Calculated properties

Mg25SnSe27 [I4mm], anion: Se by r²SCAN+rVV10 -> hydrolysis energy (forming H2Se) -0.40 eV per H₂O